First-principles data

r²SCAN run on TiNi9Ga2 [P4/mmm] finished: saturation magnetisation μ_0M_s = 0.15 T, spin polarization at E_F = -73 %
r²SCAN run on GdRh3Si2 [P6/mmm] finished: saturation magnetisation μ_0M_s = 0.86 T, spin polarization at E_F = 3 %
r²SCAN run on Y6CAs2 [P2_1/c] finished: saturation magnetisation μ_0M_s = 0.10 T, spin polarization at E_F = 45 %
r²SCAN run on CrRhAs2 [Pmc2_1] finished: saturation magnetisation μ_0M_s = 0.46 T, spin polarization at E_F = -1 %
r2SCAN+rVV10 run on C14H14CuN4O6 [P-1] finished: saturation magnetisation μ_0M_s = 0.031 T
r²SCAN run on LaZrGe [I4/mmm] finished: saturation magnetisation μ_0M_s = 0.24 T, spin polarization at E_F = 16 %
r2SCAN+U run on MnFe(BO3)2 [P-1] finished: saturation magnetisation μ_0M_s = 0.13 T
r²SCAN run on Sc5Ta [Amm2] finished: saturation magnetisation μ_0M_s = 0.12 T, spin polarization at E_F = -4 %
r2SCAN+U run on CaLaCuFeO6 [Pc] finished: saturation magnetisation μ_0M_s = 0.21 T, spin polarization at E_F = 100 %
r2SCAN+U run on Li3MgNi3O8 [P1] finished: saturation magnetisation μ_0M_s = 0.087 T
r2SCAN+U run on CaScPu2O8 [P2] finished: saturation magnetisation μ_0M_s = 0.35 T
r²SCAN run on Y5Zn2Al [I4/mcm] finished: saturation magnetisation μ_0M_s = 0.050 T, spin polarization at E_F = -3 %
r2SCAN+U run on Cu3MgFe2O8 [R-3m] finished: saturation magnetisation μ_0M_s = 0.41 T, spin polarization at E_F = 100 %
r2SCAN+U+rVV10 run on Ni3BrCl7 [Cm] finished: saturation magnetisation μ_0M_s = 0.20 T, spin polarization at E_F = 99 %
r²SCAN run on Ti5CoZn4 [P4/mmm] finished: saturation magnetisation μ_0M_s = 0.12 T, spin polarization at E_F = 27 %
r2SCAN+U run on α-manganese(II) pyrovanadate finished: saturation magnetisation μ_0M_s = 0.83 T